DFT results

PtSTe (Pm) / HSE06+D3(BJ) (remark: doubtful: it relaxed to a cell whose proportions differ from the given one's by over 8%) / density of states within about 0.4 eV of the Fermi level 0.241 states/eV per atom
In₈P₇As (Pmmm), neutral interstitial P (Pᵢ), 32-atom cell / HSE06 / density of states within about 0.4 eV of the Fermi level 0.209 states/eV per atom
ZrNbCo₄ (F4̄3m), Ta atom occupying a Zr lattice site (Ta(Zr)), 1 in 4 / HSE06 / density of states within about 0.4 eV of the Fermi level 0.501 states/eV per atom / spin polarisation near the Fermi level 32.40 % / net spin moment of the cell 23.2 μB / largest spin moment on one atom 1.853 μB
Au₃SnSb₂ (I4/mmm), neutral Au vacancy (V(Au)) (next to 2 Sb and 4 Sn), 30-atom cell / HSE06 / density of states within about 0.4 eV of the Fermi level 0.425 states/eV per atom